Within HISS, WN (#62) is found to have a mean density of states in a window of roughly ±0.2 eV centred on EF of 0.256 states/eV per atom.
Within HSE12s, V₂HfN (#129) is found to have a mean density of states in a window of roughly ±0.2 eV centred on EF of 0.608 states/eV per atom.